{"compound": "La-Pd-Ag compound LaPdAg", "space_group": "Pmma", "method": "DFT (r2SCAN)", "imaginary part of the dielectric constant due to interband transitions at 3 eV": 10, "imaginary part of the dielectric constant due to interband transitions at 5 eV": 6.2}
{"compound": "niobium platinum boride NbPtB", "space_group": "Cmcm", "method": "DFT (r2SCAN)", "remark": "metallic, and in good metals electrons carry most of the heat", "Pugh's ratio B/G": 2.04, "longitudinal sound velocity [km s⁻¹]": 5.88, "speed of sound (transverse waves) [km s⁻¹]": 3.20, "mean sound speed [km s⁻¹]": 3.57, "Debye temperature θ_D [K]": 457, "minimum phonon thermal conductivity [W m-1 K-1]": 1.3}
{"compound": "sodium silver plutonium chloride NaAgPuCl5", "space_group": "C2/c", "method": "r2SCAN+rVV10", "atomic volume [Å^3/atom]": 27.6}
{"compound": "Ge1 O6 Ru1 Sr1", "space_group": "P-31c", "method": "DFT (r2SCAN)", "Θ_CW [K]": -50}